When tetragonal Ag4Mg4Ba5 [I4/m] is calculated with DFT-r2SCAN, the bulk modulus K is 25 GPa.

When rhombohedral YbKS2 [R-3m] is calculated with DFT-r2SCAN, the bulk modulus K is 45 GPa.

When tetragonal Ir2CaGe2 [I4/mmm] is calculated with DFT-r2SCAN, the bulk modulus K is 131 GPa.

When tetragonal GaRh2Y3 [P4/mmm] is calculated with DFT-r2SCAN, the bulk modulus K is 96 GPa.